Simulation summary

rutile TiO2 with 1 Al for Ti and 1 Ta for Ti in 8 formula units, lowest arrangement found, (001) film at 0% biaxial strain, space group Cm, the ideal rutile cell's axes a ≤ b, single domain at 0 K and fixed strain / DFT-LDA (remark: the same calculation in r2SCAN+rVV10 missed its lab check; the cell is polar, so this may be a frozen ferroelectric's response; undoped rutile TiO2 comes out much too soft) / lowest principal static permittivity 81.4 / middle principal static permittivity 92.0 / highest principal static permittivity 142
CaTiO3 (perovskite, 8 f.u.) with 1 N-for-O and 1 F-for-O substitutions, lowest arrangement found, stress-free, space group P1, pseudocubic axes a ≤ b ≤ c, single domain at 0 K and fixed strain / DFT (PBEsol) (remark: the same calculation in r2SCAN+rVV10 missed its lab check; functionals disagree on how polar it is; the cell is polar, so this may be a frozen ferroelectric's response; r2SCAN+rVV10 overestimates undoped CaTiO3's permittivity) / lowest principal static permittivity 99.4 / middle principal static permittivity 126 / highest principal static permittivity 177
(Sr + F)-doped rutile TiO2 (16-f.u. cell, 1 Ti replaced with Sr, 2 O replaced with F), lowest arrangement found, stress-free, space group P1, the ideal rutile cell's axes a ≤ b, single domain at 0 K and fixed strain / r2SCAN+rVV10 with PBEsol's Born charges and ε∞ (remark: this method missed its lab check; the rutile cell can't hold a distortion that may lower it; undoped rutile TiO2 comes out much too soft) / lowest principal static permittivity 60.1 / middle principal static permittivity 222 / highest principal static permittivity 740
anatase TiO2 with 1 Nd for Ti and 1 interstitial H in 8 formula units, lowest arrangement found, stress-free, space group P1, the ideal anatase cell's axes a ≤ b, single domain at 0 K and fixed strain / DFT (PBEsol) (remark: the same calculation in r2SCAN+rVV10 missed its lab check; the cell is polar, so this may be a frozen ferroelectric's response) / lowest principal static permittivity 25.9 / middle principal static permittivity 37.1 / highest principal static permittivity 63.5
Sn-doped rutile TiO2 (4 Sn replacing Ti in 8 formula units), one quasi-random cell, stress-free, space group Cm, the ideal rutile cell's axes a ≤ b, single domain at 0 K and fixed strain / r2SCAN+rVV10 with PBEsol's Born charges and ε∞ (remark: this method missed its lab check; the cell is polar, so this may be a frozen ferroelectric's response; undoped rutile TiO2 comes out much too soft) / lowest principal static permittivity 33.7 / middle principal static permittivity 43.3 / highest principal static permittivity 47.2
TiO2 (rutile), (111) film strained 25% of the way to the lattice of RuO2, space group C2/m, the ideal rutile cell's axes a ≤ b, single domain at 0 K and fixed strain / DFT-LDA (remark: the same calculation in r2SCAN+rVV10 missed its lab check; undoped rutile TiO2 comes out much too soft) / lowest principal static permittivity 140 / middle principal static permittivity 274 / highest principal static permittivity 345
a (111) superlattice of perovskite SrTiO3 and LaAlO3, 2 and 2 cation planes in turn, stress-free, space group R3, pseudocubic axes a ≤ b ≤ c, single domain at 0 K and fixed strain / r2SCAN+rVV10 with PBEsol's Born charges and ε∞ (remark: this method missed its lab check; functionals give different space groups; the cell is polar, so this may be a frozen ferroelectric's response; omits the quantum motion that keeps real SrTiO3 non-polar) / lowest principal static permittivity 41.3 / middle principal static permittivity 41.6 / highest principal static permittivity 41.9
perovskite-type SrTiO3 in which lanthanum replaces 1 of the strontium atoms and aluminum replaces 1 of the titanium atoms in 4 formula units, lowest arrangement found, (111) film clamped to the lattice of SrRuO3, space group P1, pseudocubic axes a ≤ b ≤ c, single domain at 0 K and fixed strain / r2SCAN+rVV10 with PBEsol's Born charges and ε∞ (remark: this method missed its lab check; functionals disagree on how polar it is; for one orientation of the dopants; the cell is polar, so this may be a frozen ferroelectric's response; omits the quantum motion that keeps real SrTiO3 non-polar) / lowest principal static permittivity 75.0 / middle principal static permittivity 130 / highest principal static permittivity 296
Be-alloyed rock-salt MgO containing 1 Be in place of Mg per 16 formula units, (111) film at +1% biaxial strain, space group Cm, pseudocubic axes a ≤ b ≤ c, single domain at 0 K and fixed strain / r2SCAN+rVV10 with PBEsol's Born charges and ε∞ (remark: this method missed its lab check; r2SCAN+rVV10 misses the rise in permittivity seen in real (Be,Mg)O films) / lowest principal static permittivity 9.86 / middle principal static permittivity 9.98 / highest principal static permittivity 10.4
Si-doped rutile TiO2 (1 Si replacing Ti in 8 formula units), stress-free, space group C2/m, the ideal rutile cell's axes a ≤ b, single domain at 0 K and fixed strain / r2SCAN+rVV10 with PBEsol's Born charges and ε∞ (remark: this method missed its lab check; undoped rutile TiO2 comes out much too soft) / lowest principal static permittivity 78.1 / middle principal static permittivity 91.9 / highest principal static permittivity 119
perovskite SrTiO3 with 3 Ba for Sr in 4 formula units, lowest arrangement found, (111) film at -2% biaxial strain, space group Pm, pseudocubic axes a ≤ b ≤ c, single domain at 0 K and fixed strain / r2SCAN+rVV10 with PBEsol's Born charges and ε∞ (remark: this method missed its lab check; functionals disagree over twofold along one direction; functionals disagree on how polar it is; for one orientation of the dopants; the cell is polar, so this may be a frozen ferroelectric's response; omits the quantum motion that keeps real SrTiO3 non-polar) / lowest principal static permittivity 69.8 / middle principal static permittivity 100 / highest principal static permittivity 102
rutile-based superlattice of TiO2 and GeO2 layered parallel to the (001) plane, 1 and 3 cation planes in turn, stress-free, space group Cmmm, the ideal rutile cell's axes a ≤ b, single domain at 0 K and fixed strain / DFT (PBEsol) (remark: the same calculation in r2SCAN+rVV10 missed its lab check; undoped rutile TiO2 comes out much too soft) / lowest principal static permittivity 19.4 / middle principal static permittivity 24.2 / highest principal static permittivity 33.9
perovskite BaTiO3, (110) film at +2% biaxial strain, space group Cm, pseudocubic axes a ≤ b, single domain at 0 K and fixed strain / DFT (PBEsol) (remark: the same calculation in r2SCAN+rVV10 missed its lab check; the cell is polar, so this may be a frozen ferroelectric's response) / lowest principal static permittivity 23.9 / middle principal static permittivity 46.4 / highest principal static permittivity 47.4
perovskite-type CaTiO3 in which lanthanum replaces 4 of the calcium atoms and aluminum replaces 4 of the titanium atoms in 8 formula units, one quasi-random cell, stress-free, space group P1, pseudocubic axes a ≤ b ≤ c, single domain at 0 K and fixed strain / DFT-LDA (remark: the same calculation in r2SCAN+rVV10 missed its lab check; the perovskite cell's tilts and polarity may come from its cation order; r2SCAN+rVV10 overestimates undoped CaTiO3's permittivity) / lowest principal static permittivity 35.7 / middle principal static permittivity 43.4 / highest principal static permittivity 45.1
perovskite-phase SrTiO3 with Hf occupying 1 of the Ti sites in 4 formula units, (110) film at 0% biaxial strain, space group P1, pseudocubic axes a ≤ b, single domain at 0 K and fixed strain / r2SCAN+rVV10 with PBEsol's Born charges and ε∞ (remark: this method missed its lab check; for one orientation of the dopants; the cell is polar, so this may be a frozen ferroelectric's response; omits the quantum motion that keeps real SrTiO3 non-polar) / lowest principal static permittivity 58.2 / middle principal static permittivity 92.6 / highest principal static permittivity 123
rocksalt MgO/BeO (110) superlattice, 1 and 1 cation planes in turn, stress-free, space group P21, pseudocubic axes a ≤ b, single domain at 0 K and fixed strain / DFT-LDA (remark: not checked against measurements; the rock-salt cell is probably only metastable; r2SCAN+rVV10 misses the rise in permittivity seen in real (Be,Mg)O films) / lowest principal static permittivity 6.82 / middle principal static permittivity 8.05 / highest principal static permittivity 8.21
perovskite NaNbO3, stress-free, space group R3c, pseudocubic axes a ≤ b ≤ c, single domain at 0 K and fixed strain / DFT (PBEsol) (remark: the same calculation in r2SCAN+rVV10 missed its lab check; functionals give different space groups; the cell is polar, so this may be a frozen ferroelectric's response) / lowest principal static permittivity 36.9 / middle principal static permittivity 59.9 / highest principal static permittivity 60.0
perovskite SrTiO3 with 1 Ba for Sr in 4 formula units, (001) film at 0% biaxial strain, space group Pm, pseudocubic axes a ≤ b, single domain at 0 K and fixed strain / r2SCAN+rVV10 with PBEsol's Born charges and ε∞ (remark: this method missed its lab check; functionals disagree over twofold along one direction; for one orientation of the dopants; the cell is polar, so this may be a frozen ferroelectric's response; omits the quantum motion that keeps real SrTiO3 non-polar) / lowest principal static permittivity 114 / middle principal static permittivity 247 / highest principal static permittivity 285
(Ba, Ta) co-doped rutile TiO2 with 1 Ba and 2 Ta on Ti sites in 8 formula units, lowest arrangement found, stress-free, space group Cm, the ideal rutile cell's axes a ≤ b, single domain at 0 K and fixed strain / DFT-LDA (remark: the same calculation in r2SCAN+rVV10 missed its lab check; the rutile cell is probably only metastable; the rutile cell is partly reconstructed; undoped rutile TiO2 comes out much too soft) / lowest principal static permittivity 10.2 / middle principal static permittivity 28.6 / highest principal static permittivity 36.5
(Ta + N)-doped rutile TiO2 (16-f.u. cell, 1 Ti replaced with Ta, 1 O replaced with N), lowest arrangement found, stress-free, space group Cm, the ideal rutile cell's axes a ≤ b, single domain at 0 K and fixed strain / r2SCAN+rVV10 with PBEsol's Born charges and ε∞ (remark: this method missed its lab check; functionals disagree over twofold along one direction; functionals disagree on how polar it is; the cell is polar, so this may be a frozen ferroelectric's response; undoped rutile TiO2 comes out much too soft) / lowest principal static permittivity 220 / middle principal static permittivity 260 / highest principal static permittivity 380
rutile TiO2, (111) film strained 25% of the way to the lattice of IrO2, space group C2/m, the ideal rutile cell's axes a ≤ b, single domain at 0 K and fixed strain / DFT-LDA (remark: the same calculation in r2SCAN+rVV10 missed its lab check; undoped rutile TiO2 comes out much too soft) / lowest principal static permittivity 141 / middle principal static permittivity 289 / highest principal static permittivity 414
rutile TiO2 with 1 Sn for Ti in 8 formula units, (001) film at -2% biaxial strain, space group Immm, the ideal rutile cell's axes a ≤ b, single domain at 0 K and fixed strain / r2SCAN+rVV10 with PBEsol's Born charges and ε∞ (remark: this method missed its lab check; functionals disagree over twofold along one direction; functionals give different space groups; undoped rutile TiO2 comes out much too soft) / lowest principal static permittivity 143 / middle principal static permittivity 216 / highest principal static permittivity 820
perovskite SrTiO3 with 1 substitutional W_Ti and 1 V_Sr in 8 formula units, lowest arrangement found, stress-free, space group R3, pseudocubic axes a ≤ b ≤ c, single domain at 0 K and fixed strain / r2SCAN+rVV10 with PBEsol's Born charges and ε∞ (remark: this method missed its lab check; the cell is polar, so this may be a frozen ferroelectric's response; omits the quantum motion that keeps real SrTiO3 non-polar) / lowest principal static permittivity 91.5 / middle principal static permittivity 137 / highest principal static permittivity 137
strontium- and tantalum-doped TiO2 anatase (1 Sr and 2 Ta in place of titanium in 8 formula units), lowest arrangement found, stress-free, space group P1, the ideal anatase cell's axes a ≤ b, single domain at 0 K and fixed strain / r2SCAN+rVV10 with PBEsol's Born charges and ε∞ (remark: this method missed its lab check; the cell is polar, so this may be a frozen ferroelectric's response) / lowest principal static permittivity 22.8 / middle principal static permittivity 32.6 / highest principal static permittivity 59.1